Simulation summary

Compound	System	Theory	Remark	Ionisation energy [eV]
Sn2Pb2I7Br	two-dimensional (2D) nanosheet, isotropic in-plane strain of +1%	DFT (r2SCAN)	doubtful	6.34